Simulation summary

With r2SCAN, we obtain for an O vacancy in amorphous InGaZnO4 of low density (5.53 g/cm³) (mean over O sites bonded to 3 In + 1 Ga) (remark: a learned potential made the glass; not checked against measurements) an energy relative to the average O site, charge +2 of -0.08 eV.